Calculated properties

At the SevenNet-l3i5 (machine-learned potential) level, orthorhombic Ta8In2SnPbC4 (Imm2) shows a G_Hill of 45.14 GPa, an isotropic Young's modulus in the Voigt–Reuss–Hill (VRH) scheme of 123.6 GPa, a largest normal-mode wavenumber at the simulation cell's Brillouin-zone center of 567.2 cm⁻¹, an energy relative to the composition-weighted average of Ta4InSnC2 and Ta4InPbC2 in their P-6m2 forms of -0.720 meV per atom, a VRH Poisson's ratio of 0.369 and a polycrystalline longitudinal elastic wave velocity vl of 4.052 km s⁻¹.
According to SG4, a neutral selenium vacancy (next to 3 Ba and 3 La) in trigonal BaLa2Se3 (P-3m1) (24-atom cell, chemical potentials of the pure elements) has an E_f of 4.5 eV.
At the PBEsol level, a (110) slab of cubic ZrCoNiSn (F-43m) (8.8 Å thick) shows an average DOS within approximately ±0.2 eV of the Fermi level of 0.786 states/eV per atom.
At the SOGGA level, a neutral Al-on-Cu antisite in LaCu2Al3 (P6/mmm) (72-atom cell) shows an average DOS within approximately ±0.4 eV of the Fermi level of 0.323 states/eV per atom.
At the PBEsol level, a (010) slab of orthorhombic Pt6Ni5Si (Cmmm) (17.3 Å thick) shows a calculated energy gap of 0.0 eV.
According to PBEsol, monoclinic Y9AgPd5Cu3 (Cm) (dopants close together) (remark: doubtful: the reference from which the result counts may be unsound) has a pair binding energy (negative = bound) of -0.006 eV.
According to PBEsol, a neutral lithium vacancy in a sheet of LiSnBr3 (cell size N_atoms = 20) has a calculated widest gap in the density of states around EF of 2.072 eV and a calculated E_LUMO − E_HOMO of 0.000 eV.
According to PBEsol, a (110) slab of tetragonal V2Ir3Al (P4/mmm) (5.9 Å thick) has a surface energy per unit area of 3.0 J/m2.
At the LDA level, tetragonal Au5SiSb (P4/mmm) (remark: doubtful) shows an average DOS within approximately ±0.4 eV of the Fermi level of 0.272 states/eV per atom.
According to HSE06, a (110) slab of orthorhombic Ba4P2O (Cmce) (16.2 Å thick) has a surface energy per unit area of 0.5 J/m2.
At the HSE12s level, a (11-20) slab of trigonal CdHgS2 (P3m1) (8.3 Å thick) (remark: doubtful: it includes the strain energy of another functional's geometry) shows a surface energy per unit area of 0.3 J/m2.
At the mBEEF level, wolframite-type scandium tantalate shows a calculated widest gap in the density of states around EF of 4.513 eV and a calculated E_LUMO − E_HOMO of 4.513 eV.
According to PET-OMat-S (machine-learned potential), a (100) slab of tetragonal Ti3Au4Al (I4/mmm) (6.6 Å thick) has a surface energy per unit area of 1.3 J/m2.
At the r2SCAN level, a neutral indium vacancy in tetragonal Hf5In (P4/mmm) (supercell of 24 atoms, under indium-rich conditions) shows an E_f of 2.4 eV.
According to PBEsol, rhombohedral BaSr3O3 (R3m) has an average volume per atom of 27 Å³ per atom.
According to HSE06, the neutral calcium self-interstitial in monoclinic Ca3Au2Ga7 (C2/m) (36-atom cell, chemical potentials of the pure elements) (remark: doubtful: it includes the strain energy of another functional's geometry) has an E_f of 2.1 eV.
According to r2SCAN, the (0001) surface of Mg3Zr4 (P63/m) (12.4 Å film) has a work function φ of 4.0 eV.
At the r2SCAN level, rhombohedral Hf3ZrCN2 (R3m) shows a cell parameter a of 3.236 angstrom and a c-axis lattice parameter of 31.82 angstrom.
At the BEEF-vdW level, a neutral Br-on-Ge antisite in Cs2GeBr6 (Fm-3m) (36-atom cell, from the pure elements) (remark: doubtful: it includes the strain energy of another functional's geometry) shows an E_f of 3.9 eV.
According to HSEsol, In3GaPAs3 (Cm) has a calculated energy gap of 0.5 eV.
At the r2SCAN level, a neutral gallium vacancy (8-fold site) in monoclinic Ca3Cu2Ga9 (C2/m) (28-atom cell, chemical potentials of the pure elements) shows an E_f of 1.2 eV.
At the PBEsol level, Mn2CoCuZn4 (Pmmm) shows a mean separation ⟨d⟩ between copper and its 12 closest neighbors of 2.591 angstrom.
According to PBEsol, a (010) slab of orthorhombic La2NiSn4 (Amm2) (4.5 Å thick) has an average DOS within approximately ±0.2 eV of the Fermi level of 0.720 states/eV per atom.
At the r²SCAN+SOC level, a (11-20) slab of hexagonal Ti4AuZnC2 (P-6m2) (4.5 Å thick) shows an average DOS within approximately ±0.2 eV of the Fermi level of 0.739 states/eV per atom.